Calculated properties

Y2RhAl4Ge2 (I4/mmm), (100) surface, 8.3 Å film by DFT (r2SCAN) → surface energy σ 1.39 J m⁻²